DFT results

1. GaFeCa2O5 [Ima2, orthorhombic]: HSE06 computed band-gap energy 3.26 eV
2. MoSnN [P321, trigonal]: r2SCAN+rVV10 computed band-gap energy 0.00 eV
3. La2NI3 [P-1, triclinic]: HSE06 computed band-gap energy 3.64 eV
4. Ba2GeO3 [P21/c]: r2SCAN computed band-gap energy 2.68 eV
5. Al2CrMoGe2 [C2, monoclinic]: r2SCAN computed band-gap energy 0.00 eV
6. anti-bixbyite Be3P2: r2SCAN computed band-gap energy 1.22 eV
7. YCu5S4 [P2/m]: r2SCAN+rVV10 computed band-gap energy 1.32 eV
8. Ir3Ge7 [Im-3m, cubic]: r2SCAN computed band-gap energy 0.00 eV; vs lab value: band gap 0 eV (a metal, no gap)
9. In2PdSe4 [P-3m1, trigonal]: r2SCAN+rVV10 computed band-gap energy 0.00 eV
10. Al2RhSe4Br [P21/c], no spin: r2SCAN+rVV10 computed band-gap energy 1.13 eV
11. Cs4Rb4AuTl6In5 [R-3]: r2SCAN+rVV10 computed band-gap energy 0.83 eV
12. MoVLiO6 [Cm, monoclinic]: HSE06 computed band-gap energy 4.16 eV
13. ReCs2F6 [P-3m1, trigonal]: HSE06 computed band-gap energy 4.16 eV
14. 4H-AlN: GW (G0W0 from r2SCAN) computed band-gap energy 6.11 eV; vs lab value: AlN (4H, P63mc): band gap 5.9 eV (film, 298 K, approximate value, epitaxial layer on 4H-SiC, reflectance spectra)
15. Sc4As2S3 [Immm, orthorhombic]: r2SCAN+rVV10 computed band-gap energy 0.00 eV
16. Cu2MnWTe5 [C2]: HSE06 computed band-gap energy 0.00 eV
17. AgK5O2S [P4/mmm, tetragonal]: HSE06 computed band-gap energy 2.93 eV
18. Y2Br3 [C2/m]: HSE06 computed band-gap energy 1.17 eV
19. YRhO3 [Pnma]: HSE06 computed band-gap energy 2.63 eV
20. SnLa5Si2O [I4/mcm, tetragonal]: r2SCAN computed band-gap energy 0.00 eV
21. VPdSe4 [P63/mmc, hexagonal]: r2SCAN computed band-gap energy 0.00 eV
22. Al2O8P2 [Imm2, orthorhombic]: DD-r2SCANH computed band-gap energy 10.33 eV; vs lab value: Al2O8P2 (phase not stated): optical gap 8.1 eV
23. SnAl2ZnAs4 [I-42m, tetragonal]: HSE06 computed band-gap energy 1.62 eV
24. TiNiB6N6F6 [P312, trigonal]: r2SCAN+rVV10 computed band-gap energy 0.34 eV